Within PBEsol, Al5InN5Sb [P3m1] (-1% equibiaxial strain in (0001)) is found to have a lattice parameter a of 3.136 Å, a c of 18.77 Å, a crystal density of 4.587 g/cm^3, a ⟨dNN⟩ of 1.982 Å, a shortest center-to-vertex distance in the Sb coordination polyhedron of 2.858 Å and a longest Sb–neighbour distance in the first coordination sphere of 3.536 Å.
Ni3PdCo2 [P3m1] (-4.5% equibiaxial strain in (0001)) was studied in PBEsol, where its lattice parameter a equals 2.411 Å, its c equals 12.56 Å, its crystal density equals 10.51 g/cm^3, its ⟨dNN⟩ equals 2.411 Å, its shortest center-to-vertex distance in the Pd coordination polyhedron equals 2.411 Å and its longest Pd–neighbour distance in the first coordination sphere equals 2.660 Å.